Calculated properties

Calculations on intermetallic Y₄Ru₃Pd (P4/mmm) with r²SCAN (remark: metallic, and in good metals electrons carry most of the heat) yield an electronic thermal conductivity by Wiedemann Franz at 300 K of 100 W/(m K), a bulk over shear modulus of 2.50, a longitudinal sound speed of 4.68 km/s, a transverse sound speed of 2.39 km/s, a mean sound speed of 2.68 km/s, a Debye temperature of 294 K and a minimum lattice thermal conductivity of 0.72 W/(m K).
With r2SCAN+rVV10, we obtain for PdSiTe₄ (C2/m) a states at the Fermi level per eV per atom of its element (Pd 4d) of 0.16, a states at the Fermi level per eV per atom of its element (Si 3p) of 0.032, a states at the Fermi level per eV per atom of its element (Te 5s) of 0.007 and a states at the Fermi level per eV per atom of its element (Te 5p) of 0.17.
With r²SCAN, we obtain for CoC₆N₆H₃ (P-31m) an elastic constant (C11) of 76.3 GPa, an elastic constant (C12) of 25.1 GPa, an elastic constant (C13) of 71.4 GPa, an elastic constant (C33) of 132 GPa, an elastic constant (C44) of 77.6 GPa and an elastic constant (C15) of 38.6 GPa.
With r²SCAN, we obtain for Mg3HfNi8 (R3m) an absorption of a small sphere in water (400 to 700 nm) of 20 μm²/μm³ and an absorption of a small sphere in water (700 to 1350 nm) of 4.3 μm²/μm³.
Calculations on the yttrium nickel indium silicide Y₃NiIn₃Si₂ (P-62m) with r²SCAN yield a volume of 21.1 Å³/atom.
With r²SCAN, we obtain for Sr2MgNpS5 (Cmc21) a nearest neighbours (Mg–S) of 2.38 Å, a nearest neighbours (Np–S) of 2.68 Å and a nearest neighbours (Sr–S) of 2.95 Å.
Calculations on Tl2BiInI6 (R3) with r2SCAN+rVV10 yield a nearest neighbours (Bi–I) of 3.08 Å, a nearest neighbours (In–I) of 3.27 Å and a nearest neighbours (Tl–I) of 3.50 Å.
With r²SCAN, we obtain for KOCN (R3m) a computed least direct gap of 5.10 eV.